1. oxygen–gallium neutral-atom pair in isolation, lowest state found, referenced to the free atoms: scalar-relativistic r2SCAN (remark: not checked against measurements) E_int at R = 0.4 Å 954.7 eV, E_int at R = 0.45 Å 670.7 eV, E_int at R = 0.5 Å 482.4 eV, E_int at R = 0.6 Å 266.0 eV, E_int at R = 0.7 Å 156.1 eV, E_int at R = 0.8 Å 94.07 eV
2. aqueous [Ag(NO3)(H2O)3], tetrahedral, singlet, ligand bound by 1 O; ligand, in any protonation state: nitrate: ωB97M-V/SMD//B3LYP-D4 with 12 explicit outer waters total IAO charge of the explicit outer hydration shell 0.09 e
3. the reaction cyclo[C(CH2CH3)CH2CH2CH2CH2CH]* → cyclo[C(CH2CH3)CH2CH2CH2CHCH]* + H* on Ru(10-11): RPBE//rev-vdW-DF2 (remark: the reactant is unbound in this method, so this means little) transition-state energy relative to the adsorbed reactant 0.25 eV
4. amorphous SiO2 with 4.1 OH per nm², reaction [C2F3O2]* + Hf(NMe2)4 → NMe2* + [C2F3O2]Hf(NMe2)3 (Hf(NMe2)4 = tetrakis(dimethylamido)hafnium) at a full inhibitor layer of CF3COOH (bound by CF3COOH + OH* → C2O2F3* + H2O; 3.4 per nm²), less one molecule per cell,, 1.45 nm² cell: r2SCAN+rVV10 (remark: not checked against measurements; one patch of a glass that a learned potential made; the slab has a lower form) reaction energy to the adsorbed products, relative to the separated reactants -1.32 eV
5. aluminum arsenide in No. 216, γ-line for a rigid shift of 1/6[11-2] on the (111) plane, glide-set plane neighbouring an intrinsic fault, as for twin growth: DFT (r2SCAN) Burgers vector magnitude of the slip 2.318 Å
6. P21/c ZrO2 co-doped with 3.12% Gd on the cation sublattice and 1.56% F on the anion sublattice, fully relaxed, single Zr31GdO63F SQS: DFT-LDA average low-frequency dielectric constant at constant strain 19.3, minimum principal static dielectric constant (clamped, constant strain) 15.9, middle eigenvalue of the static dielectric tensor at fixed strain 20.2, largest principal static εr at constant strain 21.9
7. Zr-Al compound Zr4Al3 in No. 191: optB88-vdW//rev-vdW-DF2 E_form -0.47 eV/atom
8. wurtzite AlN alloyed with Mg and Zr at 4.17% and 4.17% of the cation sites, respectively, zero stress, single Al44Mg2Zr2N48 SQS, lowest-energy unconstrained switching path found, 48 f.u. reversed: DFT (r2SCAN) (remark: not checked against measurements) polarization switching barrier 82.2 meV per formula unit
9. a free-standing (010) film of 5 cation layers cut from θ (C2/m) Al2O3, indexed on a 11.8 × 2.9 × 5.6 Å cell, bare: one-shot HSE06 on r2SCAN+rVV10 orbitals and geometries (remark: this method missed its lab check; it may have no barrier to the lower form; only metastable; the k-mesh can miss a band edge) ionization energy from the bulk VBM at the surface with the higher vacuum level 9.16 eV, bulk-referenced ionization potential on the side with the lower vacuum level 8.23 eV
10. the gas-phase oxidative addition WCp2 + SiH2Cl2 → WH(SiHCl2)Cp2: PW6B95-D3(BJ)//ωB97X-D3(BJ) (remark: the same calculation in ωB97M-V missed its lab check on transition metals' reaction enthalpies; strong spin-orbit coupling is left out) reaction enthalpy ΔHr (298 K) -240.0 kJ/mol
11. dissociative electron ionisation of an isolated SnH2(OH) molecule giving neutral SnH(OH), H⁺ and 2 outgoing electrons: CCSD(T)//ωB97X-D3(BJ) (remark: not checked against measurements) reaction threshold energy from thermochemistry at 0 K 15.07 eV
12. Si(100)-(2×1), with one F on each dimer atom, F atom (bonded to Si of the surface; one of 2 alike) of reacted F2 (split into 2 × F (on Si)), coverage 0.85 per nm²: r2SCAN ΔSCF on r2SCAN+rVV10 geometries (remark: not checked against measurements; other products may be lower) F 1s CLS vs. F-bonded F in gas-phase F2 -4.64 eV, initial-state (IS) contribution to the F 1s core-electron binding energy (CEBE) shift from F bound to another F atom in gaseous F2 -1.72 eV, final-state term of the F 1s CLS (ref. F bound to F in gas-phase F2) -2.92 eV
13. β-gallium oxide in No. 12, interstitial Na atom (Na_i), growth conditions chosen to minimise the dopant's formation energy, Na chemical potential -1.34 eV referenced to the element: r2SCAN with HSE06 band edges (remark: a lower state may be missing; not checked against measurements) defect formation energy of the +1 charge state for EF at the valence band edge -0.54 eV, defect formation energy E^f for a mid-gap Fermi level 1.56 eV
14. gaseous P(NMe2)2: PBE0-D3(BJ) P-N bond distance, center to ligand 1.698 Å, q_IAO of the central P 0.49 e, Bader charge of the central P atom 1.34 e
15. wurtzite GaN alloyed with Lu at 33.3% of the cation sites, (0001) layer biaxially strained by 0%, one Ga32Lu16N48 quasirandom cell, no configurational averaging: DFT (PBEsol) (remark: not checked against measurements) unit-cell parameter a 3.359 Å, c-axis lattice parameter 5.266 Å
16. a-Ga-Zn-O (cation ratio Ga:Zn = 1:1), O atom (bonded to 3 Zn at 1.84 to 1.94 Å), no defects, quench #1: HSE06 on r2SCAN geometries (remark: such values missed their lab check; a learned potential made the glass) ¹⁷O NMR quadrupolar coupling parameter C_Q 4.35 MHz